The reaction Al* + 3 F* + DME(g) → Al vacancy + AlF3(DME)(g) (DME = 1,2-dimethoxyethane) at a top Al atom (originally bonded to 3 O and 3 F) on fluorinated α-Al$_2$O$_3$(0001), θ(F) = 15.3 nm⁻² (A = 1.37 nm² per surface cell) was studied in RPBE//r2SCAN+rVV10 (remark: not checked against measurements), where its overall reaction energy per atom removed equals 1.55 eV. Within ωB97M-V//r2SCAN+rVV10, the etch reaction AlF3(s) + CH3SH(g) → AlF2(SCH3)(g) + HF(g) of periodic bulk crystal of AlF$_3$ in R-3c (remark: only r2SCAN+rVV10 has a lab check's verdict) is found to have an overall reaction energy per atom removed of 3.98 eV.